Computed values

r2SCAN meta-GGA gives LiMgInPb₃ (C2, #5) a formation energy of -0.10 eV per atom.